Relaxed structures from a DFT study of Sb on Al's site at the Al core of the 90° Shockley partial in AlSb (F-43m)

They can include metastable forms and reference structures, such as a clean host or a free molecule. Learned potentials proposed many of the starting structures, and made any amorphous part.

The defect in the dipole's cell (Al287Sb289, charge +1, net moment 1 μB), relaxed in r2SCAN:
576
Lattice="21.3824 -21.4636 0.0156 23.9224 21.4636 -0.0279 0 0 17.4789" pbc="T T T"
Al 24.733 -17.426 0.012
Sb 24.629 -14.751 0.009
Sb 17.071 -14.75 0.013
Al 19.6 -13.853 0.015
Sb 11.961 -11.178 0.025
Sb 19.566 -11.172 0.014
Sb 27.089 -11.146 0.002
Al 22.094 -10.28 0.01
Sb 22.133 -7.601 0.013
Sb 29.624 -7.616 0.001
Al 32.135 -6.756 0.023
Al 9.392 -6.69 0.017
Al 17.116 -6.704 0.008
Al 24.657 -6.699 0.007
Sb 32.195 -4.079 0.023
Sb 17.259 -4.027 0.006
Sb 24.79 -4.019 0.006
Al 4.16 -3.109 0.009
Al 19.823 -3.125 0.005
Al 27.316 -3.113 -0.003
Sb 20.177 -0.463 0.001
Al 1.217 0.456 0.019
Al 8.56 0.502 0.04
Sb 23.033 3.129 -0.001
Sb 38.583 3.086 0.014
Sb 15.633 3.252 -0.006
Al 25.57 4.042 -0.001
Al 41.108 4.035 -0.009
Al 18.127 4.077 0.004
Sb 18.202 6.732 0.008
Sb 25.691 6.717 0.002
Sb 33.327 6.652 0.037
Al 20.704 7.613 0.002
Al 28.227 7.604 0.008
Al 35.871 7.573 0.004
Sb 13.214 10.251 -0.014
Sb 20.727 10.28 0.006
Sb 28.269 10.288 0.003
Al 15.719 11.116 0.029
Al 23.23 11.185 -0.003
Al 30.803 11.179 0.017
Sb 23.189 13.861 -0.007
Sb 30.778 13.873 -0.002
Al 18.183 14.668 -0.008
Al 25.697 14.761 -0.01
Sb 25.575 17.437 -0.022
Al 20.543 18.311 -0.019
Sb 3.772 -0.445 0.084
Al 33.303 3.947 0.091
Sb 15.693 13.775 0.075
Al 34.715 -3.282 0.216
Al 15.111 0.657 0.315
Sb 35.246 -0.671 0.736
Al 12.745 0.678 1.401
Sb 37.89 -0.668 1.933
Sb 31.345 -0.502 2.13
Al 26.479 0.468 2.108
Sb 11.938 3.18 2.056
Al 7.043 4.104 2.15
Al 14.388 4.154 2.149
Al 9.473 7.637 2.12
Sb 18.482 -18.324 2.194
Al 20.994 -17.419 2.197
Sb 20.87 -14.747 2.196
Sb 28.357 -14.704 2.172
Al 15.757 -13.898 2.2
Al 23.382 -13.853 2.193
Sb 15.756 -11.196 2.198
Sb 23.345 -11.178 2.191
Sb 30.828 -11.176 2.167
Al 33.348 -10.361 2.183
Al 18.297 -10.288 2.202
Al 25.852 -10.272 2.191
Al 10.696 -10.242 2.214
Sb 33.338 -7.714 2.189
Sb 18.344 -7.597 2.211
Sb 25.884 -7.601 2.19
Sb 10.718 -7.522 2.21
Al 13.306 -6.716 2.169
Al 20.888 -6.704 2.2
Al 28.397 -6.721 2.183
Sb 5.479 -3.993 2.203
Sb 21.028 -4.023 2.208
Sb 28.498 -4.044 2.182
Al 38.258 -3.311 2.191
Al 31.008 -3.178 2.203
Al 16.095 -3.075 2.21
Al 23.57 -3.11 2.188
Sb 23.92 -0.443 2.169
Al 19.062 0.449 2.224
Al 5.081 0.472 2.248
Al 42.786 0.474 2.151
Sb 4.592 3.125 2.18
Sb 19.302 3.12 2.19
Sb 26.84 3.132 2.172
Al 37.18 3.893 2.196
Al 21.812 4.03 2.189
Al 29.417 4.002 2.182
Sb 37.133 6.612 2.182
Sb 21.929 6.703 2.188
Sb 29.506 6.691 2.186
Sb 14.453 6.793 2.184
Al 16.967 7.606 2.193
Al 24.442 7.616 2.187
Al 32.061 7.563 2.232
Sb 16.975 10.26 2.209
Sb 24.485 10.294 2.185
Sb 32.092 10.272 2.202
Al 19.471 11.157 2.191
Al 27.005 11.195 2.186
Sb 19.43 13.825 2.191
Sb 26.98 13.878 2.178
Al 21.92 14.738 2.179
Al 29.504 14.787 2.189
Sb 21.797 17.412 2.167
Al 24.283 18.33 2.162
Sb 23.923 21.001 2.166
Al 35.832 -6.863 2.302
Sb 13.527 -4.049 2.257
Al 7.987 -3.006 2.279
Sb 16.566 -0.443 2.262
Sb 34.534 3.036 2.326
Sb 35.794 -4.212 2.428
Sb 7.689 -0.34 2.404
Al 33.791 0.455 2.66
Sb 12.768 -0.419 3.918
Al 38.899 0.454 4.235
Al 12.177 -3.007 4.316
Sb 27.595 -0.453 4.333
Sb 41.483 -0.464 4.273
Al 30.099 0.462 4.259
Sb 15.552 3.109 4.311
Al 41.102 4.025 4.344
Al 10.736 4.126 4.27
Sb 10.721 6.779 4.291
Sb 25.556 17.421 4.348
Al 20.543 18.332 4.344
Sb 22.247 -18.333 4.381
Al 24.744 -17.426 4.384
Sb 17.067 -14.761 4.38
Sb 24.625 -14.757 4.377
Al 19.597 -13.863 4.379
Al 27.121 -13.854 4.374
Sb 11.962 -11.19 4.393
Sb 19.569 -11.183 4.381
Sb 27.075 -11.19 4.373
Al 14.502 -10.275 4.392
Al 22.095 -10.288 4.377
Al 29.581 -10.326 4.358
Sb 29.576 -7.672 4.368
Sb 14.541 -7.573 4.394
Sb 22.137 -7.61 4.378
Al 32.096 -6.896 4.374
Al 17.096 -6.675 4.401
Al 24.656 -6.7 4.373
Al 9.451 -6.545 4.396
Sb 32.091 -4.26 4.364
Sb 39.481 -4.107 4.404
Sb 17.232 -3.987 4.447
Sb 24.786 -4.025 4.37
Sb 9.492 -3.811 4.387
Al 4.134 -3.126 4.383
Al 19.81 -3.107 4.406
Al 27.306 -3.125 4.363
Sb 3.765 -0.458 4.37
Al 15.271 0.424 4.411
Al 1.24 0.465 4.351
Al 22.724 0.461 4.392
Sb 23.048 3.128 4.37
Sb 30.665 3.095 4.393
Sb 38.558 3.112 4.362
Sb 8.238 3.272 4.352
Al 18.057 4.006 4.366
Al 25.585 4.038 4.36
Sb 33.321 6.639 4.444
Sb 18.17 6.679 4.376
Sb 25.706 6.719 4.365
Al 13.216 7.643 4.365
Al 20.676 7.581 4.37
Al 28.241 7.617 4.366
Al 35.87 7.56 4.375
Sb 13.209 10.29 4.373
Sb 20.713 10.253 4.37
Sb 28.293 10.308 4.365
Al 15.729 11.105 4.402
Al 23.215 11.169 4.37
Al 30.829 11.223 4.377
Sb 15.712 13.753 4.446
Sb 23.177 13.845 4.364
Sb 30.84 13.931 4.364
Al 18.185 14.688 4.385
Al 25.684 14.747 4.361
Sb 20.169 -0.444 4.459
Al 33.288 3.932 4.511
Al 34.511 -3.308 4.606
Al 8.819 0.685 4.687
Sb 34.009 -0.686 5.144
Al 11.18 0.653 5.765
Sb 31.353 -0.672 6.311
Sb 11.914 3.162 6.429
Sb 30.831 -11.181 6.541
Sb 5.467 -4.027 6.55
Al 30.96 -3.303 6.538
Sb 37.896 -0.514 6.471
Al 26.465 0.485 6.542
Al 42.767 0.459 6.462
Al 14.407 4.038 6.509
Al 21.797 4.015 6.549
Sb 14.437 6.704 6.53
Al 9.48 7.624 6.493
Al 24.439 7.6 6.55
Sb 26.967 13.856 6.542
Al 21.92 14.743 6.546
Al 29.488 14.761 6.542
Sb 21.799 17.421 6.532
Al 24.287 18.338 6.532
Sb 23.944 21.013 6.503
Sb 18.456 -18.337 6.559
Al 20.976 -17.433 6.564
Sb 20.858 -14.758 6.567
Sb 28.36 -14.711 6.569
Al 15.802 -13.86 6.571
Al 23.373 -13.864 6.564
Sb 15.783 -11.176 6.569
Sb 23.333 -11.189 6.565
Al 18.317 -10.279 6.568
Al 25.84 -10.286 6.554
Al 33.341 -10.332 6.574
Al 10.697 -10.24 6.575
Sb 33.334 -7.682 6.585
Sb 18.364 -7.599 6.57
Sb 25.864 -7.618 6.56
Sb 10.71 -7.525 6.574
Al 35.84 -6.854 6.64
Al 28.378 -6.759 6.555
Al 20.903 -6.707 6.566
Al 13.262 -6.606 6.564
Sb 28.447 -4.094 6.557
Sb 21.054 -4.033 6.574
Sb 13.329 -3.895 6.575
Al 38.219 -3.196 6.565
Al 7.978 -3.056 6.552
Al 23.59 -3.115 6.564
Al 15.943 -3.034 6.62
Sb 23.944 -0.451 6.567
Sb 7.371 -0.438 6.634
Al 4.882 0.457 6.593
Al 18.841 0.454 6.621
Sb 4.596 3.131 6.553
Sb 19.273 3.11 6.555
Sb 26.822 3.146 6.555
Al 29.383 4.034 6.553
Al 37.274 4.015 6.582
Al 7.063 4.095 6.565
Sb 21.922 6.693 6.554
Sb 29.494 6.715 6.56
Sb 37.191 6.699 6.559
Al 16.943 7.576 6.561
Al 32.043 7.596 6.599
Sb 16.966 10.237 6.584
Sb 24.48 10.279 6.551
Sb 32.086 10.295 6.569
Al 19.468 11.131 6.556
Al 27 11.176 6.55
Sb 19.44 13.796 6.554
Sb 35.806 -4.202 6.718
Sb 34.737 3.085 6.701
Sb 16.227 -0.364 6.766
Al 35.469 0.499 7.024
Sb 11.144 -0.432 8.281
Al 11.792 -3.025 8.639
Al 39.146 0.444 8.603
Al 30.361 0.458 8.614
Al 10.747 4.103 8.625
Sb 22.239 -18.337 8.748
Al 24.736 -17.429 8.747
Sb 24.631 -14.754 8.746
Al 27.117 -13.809 8.737
Sb 27.09 -11.148 8.74
Al 14.5 -10.269 8.745
Al 29.603 -10.282 8.724
Sb 14.546 -7.573 8.723
Sb 29.624 -7.615 8.74
Al 17.102 -6.694 8.75
Al 24.658 -6.698 8.749
Sb 39.472 -4.135 8.723
Sb 9.275 -3.988 8.75
Al 4.166 -3.117 8.744
Al 19.806 -3.124 8.749
Al 27.321 -3.112 8.74
Sb 20.172 -0.464 8.738
Sb 27.77 -0.451 8.663
Sb 41.648 -0.472 8.682
Al 22.699 0.463 8.725
Sb 8.301 3.128 8.714
Sb 23.03 3.127 8.739
Sb 30.698 3.116 8.711
Sb 15.638 3.264 8.73
Al 25.567 4.04 8.739
Al 41.107 4.031 8.733
Al 18.131 4.083 8.742
Sb 18.204 6.736 8.747
Sb 25.689 6.715 8.741
Sb 10.714 6.755 8.673
Al 13.22 7.599 8.714
Al 20.705 7.615 8.741
Al 28.224 7.601 8.747
Al 35.871 7.578 8.744
Sb 13.215 10.25 8.725
Sb 20.727 10.281 8.746
Sb 28.265 10.283 8.742
Al 23.23 11.186 8.736
Sb 23.187 13.861 8.732
Sb 30.77 13.862 8.736
Al 18.183 14.667 8.731
Al 25.696 14.759 8.728
Sb 25.577 17.435 8.715
Al 20.541 18.31 8.719
Sb 17.073 -14.756 8.759
Al 19.599 -13.854 8.756
Sb 11.959 -11.174 8.765
Sb 19.569 -11.174 8.758
Al 22.095 -10.281 8.752
Sb 22.136 -7.602 8.757
Al 32.136 -6.756 8.762
Al 9.367 -6.667 8.756
Sb 32.196 -4.079 8.762
Sb 17.238 -4.017 8.75
Sb 24.796 -4.019 8.752
Sb 3.766 -0.453 8.817
Al 8.654 0.442 8.778
Al 1.216 0.455 8.756
Sb 38.582 3.085 8.753
Al 33.303 3.948 8.831
Sb 33.327 6.653 8.777
Al 15.719 11.115 8.768
Al 30.797 11.176 8.755
Sb 15.692 13.774 8.814
Al 34.716 -3.283 8.955
Al 15.106 0.676 9.048
Sb 35.246 -0.672 9.476
Al 12.736 0.669 10.111
Sb 37.891 -0.669 10.673
Sb 13.33 -3.893 10.766
Al 26.478 0.468 10.848
Sb 11.937 3.17 10.791
Sb 18.482 -18.327 10.934
Al 20.993 -17.42 10.933
Sb 20.871 -14.749 10.935
Sb 28.359 -14.712 10.902
Al 15.755 -13.894 10.94
Al 23.383 -13.854 10.929
Sb 15.755 -11.191 10.934
Sb 23.347 -11.18 10.931
Sb 30.828 -11.176 10.904
Al 33.349 -10.362 10.921
Al 18.295 -10.283 10.941
Al 25.854 -10.272 10.928
Sb 33.339 -7.715 10.928
Sb 18.34 -7.593 10.948
Sb 25.886 -7.601 10.93
Sb 10.709 -7.518 10.937
Al 20.884 -6.703 10.94
Al 28.399 -6.722 10.923
Al 13.262 -6.6 10.866
Sb 5.482 -3.995 10.939
Sb 21.022 -4.022 10.945
Sb 28.502 -4.045 10.923
Al 38.258 -3.311 10.93
Al 31.01 -3.178 10.943
Al 15.978 -3.062 10.907
Al 23.566 -3.109 10.928
Sb 31.346 -0.502 10.87
Sb 23.917 -0.443 10.908
Al 42.783 0.471 10.889
Sb 4.596 3.123 10.913
Sb 19.299 3.119 10.929
Sb 26.839 3.132 10.912
Al 37.18 3.894 10.936
Al 21.809 4.029 10.929
Al 29.417 4.001 10.921
Al 7.051 4.094 10.861
Al 14.383 4.15 10.885
Sb 37.133 6.614 10.921
Sb 21.928 6.702 10.927
Sb 29.506 6.691 10.925
Sb 14.452 6.79 10.923
Al 9.472 7.637 10.851
Al 16.965 7.605 10.932
Al 24.441 7.614 10.927
Sb 16.975 10.26 10.949
Sb 24.483 10.292 10.925
Sb 32.091 10.273 10.94
Al 19.471 11.156 10.93
Al 27.003 11.193 10.924
Sb 19.429 13.824 10.93
Sb 26.976 13.875 10.917
Al 21.919 14.737 10.918
Al 29.498 14.786 10.919
Sb 21.794 17.41 10.904
Al 24.279 18.328 10.896
Sb 23.919 20.998 10.901
Al 10.694 -10.234 10.952
Al 35.832 -6.864 11.041
Al 8.002 -3.035 10.959
Sb 16.555 -0.445 10.99
Al 19.052 0.447 10.958
Al 5.078 0.468 10.972
Al 32.061 7.564 10.971
Sb 7.676 -0.364 11.114
Sb 34.534 3.037 11.065
Sb 35.795 -4.212 11.168
Al 33.792 0.456 11.4
Sb 12.786 -0.398 12.646
Al 12.129 -2.977 12.97
Sb 41.484 -0.465 13.014
Al 30.099 0.463 12.998
Al 38.899 0.453 12.975
Al 10.722 4.136 12.988
Sb 10.719 6.787 13.027
Sb 22.245 -18.332 13.117
Al 24.742 -17.425 13.113
Sb 17.068 -14.761 13.117
Sb 24.625 -14.756 13.114
Al 19.598 -13.862 13.117
Al 27.121 -13.854 13.102
Sb 11.961 -11.186 13.128
Sb 19.57 -11.183 13.117
Sb 27.076 -11.191 13.108
Al 22.096 -10.288 13.115
Al 29.582 -10.327 13.096
Al 14.492 -10.244 13.109
Sb 29.577 -7.673 13.107
Sb 22.137 -7.611 13.115
Sb 14.518 -7.529 13.08
Al 32.097 -6.896 13.113
Al 17.083 -6.665 13.131
Al 24.656 -6.701 13.111
Al 9.444 -6.545 13.118
Sb 32.094 -4.261 13.104
Sb 39.482 -4.107 13.144
Sb 17.183 -3.976 13.134
Sb 24.786 -4.026 13.107
Sb 9.467 -3.807 13.112
Al 4.121 -3.126 13.101
Al 19.779 -3.104 13.127
Al 27.307 -3.125 13.102
Sb 3.756 -0.457 13.095
Sb 27.595 -0.453 13.072
Al 15.286 0.434 13.145
Al 1.233 0.465 13.085
Al 22.72 0.46 13.13
Sb 15.554 3.116 13.05
Sb 23.046 3.127 13.109
Sb 30.666 3.096 13.133
Sb 38.559 3.112 13.101
Sb 8.222 3.29 13.083
Al 18.059 4.009 13.105
Al 25.584 4.037 13.1
Al 41.103 4.025 13.082
Sb 18.17 6.681 13.116
Sb 25.705 6.718 13.105
Al 13.217 7.642 13.103
Al 20.677 7.582 13.11
Al 28.241 7.616 13.105
Al 35.871 7.562 13.114
Sb 13.209 10.289 13.113
Sb 20.712 10.253 13.11
Sb 28.291 10.307 13.104
Al 15.729 11.105 13.142
Al 23.215 11.168 13.109
Al 30.827 11.222 13.114
Sb 23.176 13.844 13.104
Sb 30.834 13.931 13.099
Al 18.185 14.687 13.125
Al 25.683 14.746 13.099
Sb 25.546 17.419 13.084
Al 20.543 18.331 13.084
Sb 20.162 -0.444 13.193
Sb 33.322 6.641 13.183
Sb 15.713 13.753 13.186
Al 34.513 -3.308 13.346
Al 33.289 3.934 13.251
Al 8.769 0.697 13.374
Sb 34.01 -0.686 13.883
Al 11.146 0.725 14.381
Sb 31.353 -0.672 15.05
Sb 13.38 -3.946 15.172
Al 7.922 -3.021 15.22
Sb 37.897 -0.514 15.212
Al 42.768 0.459 15.202
Sb 11.902 3.195 15.164
Al 14.41 4.038 15.249
Al 9.479 7.626 15.232
Sb 23.946 21.015 15.244
Sb 18.458 -18.336 15.298
Al 20.977 -17.433 15.302
Sb 20.859 -14.757 15.306
Sb 28.354 -14.696 15.305
Al 15.8 -13.851 15.302
Al 23.374 -13.864 15.302
Sb 15.777 -11.163 15.287
Sb 23.334 -11.189 15.303
Sb 30.831 -11.18 15.281
Al 10.695 -10.251 15.314
Al 18.316 -10.277 15.301
Al 25.842 -10.288 15.293
Al 33.341 -10.332 15.314
Sb 33.334 -7.682 15.325
Sb 18.36 -7.596 15.296
Sb 25.865 -7.62 15.298
Sb 10.703 -7.53 15.299
Al 28.378 -6.76 15.294
Al 13.261 -6.661 15.297
Al 20.901 -6.705 15.299
Sb 28.448 -4.095 15.296
Sb 5.435 -4.028 15.281
Sb 21.041 -4.03 15.293
Al 30.96 -3.303 15.277
Al 38.22 -3.196 15.306
Al 23.581 -3.115 15.295
Sb 23.942 -0.452 15.304
Al 4.854 0.464 15.321
Al 26.463 0.484 15.28
Sb 4.582 3.138 15.289
Sb 19.274 3.113 15.295
Sb 26.822 3.146 15.294
Al 21.799 4.017 15.289
Al 29.382 4.034 15.292
Al 37.276 4.015 15.321
Al 7.041 4.115 15.293
Sb 14.436 6.705 15.271
Sb 21.922 6.694 15.293
Sb 29.493 6.715 15.299
Sb 37.192 6.7 15.297
Al 16.943 7.576 15.301
Al 24.44 7.601 15.289
Al 32.043 7.594 15.338
Sb 16.966 10.237 15.324
Sb 24.48 10.28 15.291
Sb 32.083 10.294 15.307
Al 19.468 11.131 15.296
Al 27.001 11.177 15.289
Sb 19.44 13.796 15.295
Sb 26.968 13.857 15.283
Al 21.92 14.743 15.286
Al 29.489 14.76 15.277
Sb 21.799 17.422 15.272
Al 24.287 18.339 15.271
Al 35.84 -6.854 15.38
Al 15.989 -3.021 15.353
Sb 7.348 -0.409 15.351
Al 18.852 0.457 15.362
Sb 34.738 3.086 15.44
Sb 35.807 -4.202 15.459
Sb 16.234 -0.356 15.504
Al 35.47 0.499 15.764
Sb 11.082 -0.182 16.956
Al 39.148 0.445 17.343
Sb 11.818 -2.965 17.439
Sb 27.769 -0.452 17.401
Sb 41.651 -0.471 17.423
Al 30.361 0.457 17.353
Al 10.735 4.11 17.373
Sb 10.711 6.761 17.415
Sb 22.237 -18.336 17.489
Al 27.115 -13.807 17.481
Al 14.507 -10.287 17.479
Al 29.604 -10.283 17.466
Sb 14.561 -7.594 17.456
Sb 39.474 -4.134 17.463
Sb 9.115 -3.996 17.462
Al 22.703 0.464 17.465
Sb 30.698 3.115 17.45
Sb 8.271 3.177 17.456
Al 13.22 7.6 17.455
